Formula & Symmetry & System & Functional & Remark & Result \\
\hline
Sc$_3$Si$_5$ & P1 & neutral V$_{\mathrm{Sc}}$ center (10-fold site), 32-atom cell, Si-rich & HSE06 & doubtful: it includes the strain energy of another functional's geometry & formation energy E$_f$ 2.12 eV \\
ScPt2Zn & P63/mmc & neutral Sc-on-Pt antisite, 32-atom cell & HSEsol & - & density of electronic states g(E) within roughly 0.4 eV on either side of the Fermi level 0.368 states/eV per atom \\
Rb2Pt3S4 & Fmmm & (110) surface, 8.3 Å film & PBEsol & - & specific surface energy 0.94 J/m² \\
(11$\bar{2}$0)-oriented KHS surface & R3m & 9.8 Å film & r2SCAN+rVV10 & doubtful: it includes the strain energy of another functional's geometry & specific surface energy 0.30 J/m² \\
CaPt4Si2 & P42/mnm & Hf substituting for Ca, 1 in 4 & r2SCAN & - & substitution energy E$_{sub}$ 0.88 eV \\
(10$\bar{1}$0)-oriented MgYPd surface & P$\bar{6}$2m & 12.8 Å film & PBEsol & - & work function φ 3.16 eV \\
Sc$_3$RuAl$_2$ & P4/mmm & neutral Sc$_{\mathrm{Al}}$ center, 24-atom cell & HSE06 & - & density of electronic states g(E) within roughly 0.4 eV on either side of the Fermi level 0.352 states/eV per atom \\
(010)-oriented Ga$_2$BP$_3$ surface & Cm & 10.9 Å film & r2SCAN & - & IP 5.41 eV \\